DFT results

Within r2SCAN+rVV10, BaThO3 (barium thorium oxide) in Pnma is found to have an enthalpy of formation of -3.7 eV/atom.

Within r2SCAN+rVV10, Si4O5(BO3)2 in P1 is found to have an exfoliation energy (E_exf) of 13.6 meV Å⁻².

Within r2SCAN+rVV10, BaWS4 in I4_1/a is found to have an enthalpy of formation of -1.2 eV/atom.

Ni9Zn2Ga7 in Cmmm was studied in r2SCAN, where its enthalpy of formation equals -0.3 eV/atom.

Within r2SCAN, SrPd5 (11-20) in P6/mmm is found to have a specific surface energy of 1.4 J m⁻².

MnAl2Si in P4/nmm was studied in r2SCAN, where its mean atomic volume equals 13 Å3/atom.

Within r2SCAN, YPb2Ge in Cmcm is found to have a D_calc of 8.74 g/cm3, a decomposition energy ΔEd (compound minus competing phases) of 112 meV per atom, a cohesive energy of 3.79 eV/atom and a DOS at EF of 0.51 per eV per atom.

Within HSE06, Zn3(BO3)2 (trizinc diborate) in R-3c is found to have a net magnetization of 0.0 μB per atom.

Within r2SCANh, Ag3VS4 in I-42m is found to have a net magnetization of 0.0 μB per atom.

Mg6Hg2Ti4O7 (0001) in P-3m1 was studied in r2SCAN, where its vacuum work function equals 4.5 eV.

CaTa4C5 in R-3m was studied in PBEsol, where its shear modulus μ equals 184 GPa and its tensile modulus equals 446 GPa.

A helium interstitial defect (He_i) in SrTi2Ta4N10 in Cm was studied in r2SCAN (remark: in a cell of 34 atoms), where its Eb of one added He atom equals -0.50 eV and its volume change on inserting one He atom equals 0.6 Å³.

Within r2SCAN+rVV10, In6As2Se5S in P1 is found to have a net magnetization of 0.0 μB per atom.

Within r2SCANh, Ga16BiAs15 in P3m1 is found to have a mean atomic volume of 23 Å3/atom.

Within r2SCAN, Ta4CN3 in Fdd2 is found to have a net magnetization of 0.0 μB per atom.

Within HSE06, Ba2AgAsSe in P63/mmc is found to have an enthalpy of formation of -1.5 eV/atom.